Formula, Theory, Calculated density [g cm⁻³], Mean nearest-neighbour distance [angstrom], a [angstrom], Closest interatomic contact involving germanium [angstrom]
rock-salt germanium carbide, DFT-PBEsol, 6.859, 2.172, 4.344, 2.172